Computed values

| compound | space group | theory | E_f [eV per atom] |
|---|---|---|---|
| K4(CO3)2·3H2O | C2/c, #15 | r2SCAN+rVV10 | -1.59 |
| LaGaSn2 | P4/mmm, #123 | DFT-r2SCAN | -0.56 |
| C11H13FO4 | C2, #5 | r2SCAN+rVV10 | -0.38 |
| HfZr3N2 | P-3m1, #164 | DFT-r2SCAN | -1.35 |
| Hf4RhN2 | Cmcm | DFT-r2SCAN | -1.41 |
| NiPd2Zn3 | P-3m1, #164 | DFT-r2SCAN | -0.44 |
| DyRhSn | P-62m, #189 | DFT-r2SCAN | -0.97 |
| V6ZnGa2 | P-1, #2 | DFT-r2SCAN | -0.14 |
| Ti10Ge3Sb3 | P-62m, #189 | DFT-r2SCAN | -0.62 |
| YScNi2Bi2 | Pm, #6 | DFT-r2SCAN | -0.72 |
| Mg3Ag6Zn | P21/m, #11 | DFT-r2SCAN | -0.14 |
| C3H7N3O4S | P21/c, #14 | r2SCAN+rVV10 | -0.49 |